Computed values

* HfZrO4 (Pc), +1.5% biaxial strain in the (010) plane: PBE longest Zr bond length in the first coordination shell 2.319 Å, ε$_{zz}$ (z normal to the (010) plane) -0.991 %